{"formula": "CsCl-type LiAg", "sg": "Pm-3m", "xc": "HSE06 + SOC", "intrinsic carrier concentration at 300 K [per cm³]": 7.4e+21, "intrinsic carrier concentration at 600 K [per cm³]": 7.4e+21, "intrinsic carrier concentration at 900 K [per cm³]": 7.5e+21}
{"formula": "Ga8As7P", "sg": "F-43m", "xc": "HSE06 + SOC", "intrinsic carrier concentration at 900 K [per cm³]": 2.7e+15}
{"formula": "TiCoP", "sg": "#62", "xc": "HSE06 + SOC", "intrinsic carrier concentration at 300 K [per cm³]": 2.3e+20, "intrinsic carrier concentration at 600 K [per cm³]": 3.6e+20, "intrinsic carrier concentration at 900 K [per cm³]": 5.7e+20}
{"formula": "arsenic pentasulfide", "sg": "#15", "xc": "r²SCAN + SOC", "intrinsic carrier concentration at 900 K [per cm³]": 3e+16}